Calculated properties

* Mg6SeS5 in C2/m, temperature: 300: DFT-HSE06 component of the lattice thermal conductivity tensor along c at 300 K (DFT-HSE06, BTE) 6.07 W m⁻¹ K⁻¹